DFT results

Q: What does rev-vdW-DF2 give for Ru(CH2CHCHCH2)(PhEt) adsorbed on Ru(0001) (PhEt: ethylbenzene) (remark: this method missed its lab check on binding energies)?
A: The harmonic Gibbs free energy of adsorption at 10 Pa and 200 °C is -2.05 eV, the harmonic Gibbs free energy of adsorption at 10 Pa and 300 °C is -1.75 eV and the harmonic Gibbs free energy of adsorption at 10 Pa and 400 °C is -1.45 eV.

Task: estimate the HSE06 result for P_S–V_S complex with both defects in the same S plane of free-standing monolayer 2H-MoS2 (remark: such values missed their lab check).
Answer: (-/2-) double acceptor level above the valence band 2.64 eV, (-/2-) double acceptor level below the conduction band -0.42 eV and Fermi-level position of the -1/-2 charge-state transition, with the vacuum level as zero -3.74 eV

Task: estimate the PBE0-D3(BJ)/SMD//B3LYP-D4 with no outer waters result for the aqueous conversion of [Bi(C2H8N2)(H2O)5]³⁺ (distorted pentagonal bipyramidal, singlet, ligand bound by 2 amine N) to [Bi(C2H9N2)(OH)(H2O)4]³⁺ (pentagonal pyramidal, singlet, ligand bound by 1 amine N, protonated at amine N) (balanced by liquid water; ligand, in any protonation state: ethylenediamine) (remark: not checked against measurements).
Answer: standard free energy change ΔG° at 25 °C 6.1 kJ/mol

Q: What does transition-state theory on PBE0-D3(BJ) give for the gas-phase reaction IrF5 + H2 → IrHF4 + HF (remark: not checked against measurements; oxidative addition wasn't searched)?
A: The log10(k_obs/s⁻¹) under pseudo-first-order conditions, 100 Pa co-reactant, 200 °C is 4.1, the log10(k_obs/s⁻¹) under pseudo-first-order conditions, 100 Pa co-reactant, 300 °C is 3.9 and the log10(k_obs/s⁻¹) under pseudo-first-order conditions, 100 Pa co-reactant, 400 °C is 3.9.